Simulation summary

## Ca1 I6 Rb1 V1 [P312]
PET-OMat-S (machine-learned potential) results
second-order elastic constant C44: 4.10 GPa
highest Γ-point phonon frequency of the simulation cell: 209.2 1/cm
Poisson's ratio (Hill): 0.319
speed of sound (longitudinal, polycrystalline): 1.892 km s⁻¹
S-wave velocity of the polycrystalline material: 0.976 km s⁻¹
θD^el: 90.14 K

## V7Si [I4/mmm], (100) surface, 8.4 Å film
DFT-PBEsol results
surface energy: 2.65 J/m^2

## MgPtIn, (110) film, about 11 Å thick, with Cd for the outermost In
DFT-HSE06 results
work function: 3.82 eV

## TiNbO4 [Pmma], (100) surface, 7.8 Å film
DFT-PBEsol results
work function: 3.92 eV

## K2AuI2Br3 [P1]
DFT-PBEsol results
remark: doubtful
hole effective mass mh* harmonically averaged over directions: 0.230 m₀

## AgInSe2 [R-3m], Sc substituting for In, 1 in 7
DFT-r2SCAN results
mean density of states in a window of roughly ±0.4 eV centred on EF: 0.209 states/eV per atom

## B1 O3 Tl3 [P6_3/m], Ga replacing B, sublattice concentration 1/4
DFT-r2SCAN results
cell parameter a: 9.556 angstrom
lattice constant c: 3.693 angstrom
⟨d⟩ from the doped site to its 3 NNs: 1.784 angstrom
volume change per atom: 4.049 %

## SrCa2Zn3 [P4/mmm], (110) surface, 10.4 Å film
DFT-r2SCAN results
mean density of states in a window of roughly ±0.2 eV centred on EF: 0.858 states/eV per atom

## Ca3 Lu4 O9 [R3]
PBE0 results
calculated widest gap in the density of states around EF: 6.088 eV
calculated gap between the highest occupied and lowest unoccupied levels: 6.088 eV

## C3 Hf5 N4 Zr2 [Cm], O replacing N (site 3 of 4), sublattice concentration 1/12
DFT-HSE06 results
mean density of states in a window of roughly ±0.4 eV centred on EF: 0.202 states/eV per atom

## Ba2Au4Ga3Sn [P-4m2], neutral Ba vacancy, 30-atom cell
DFT-r2SCAN results
mean density of states in a window of roughly ±0.4 eV centred on EF: 0.433 states/eV per atom

## Ta3NbW5 [Imm2]
DFT-r2SCAN results
mean separation ⟨d⟩ between tantalum and its 14 closest neighbors: 2.988 angstrom